First-principles data

HSE03 gives Li at the Pd position (Li_Pd) in MgPtPd2 (P4/mmm) (1 of 16 replaced) a DOS within ~0.4 eV of E_F of 0.568 states/eV per atom.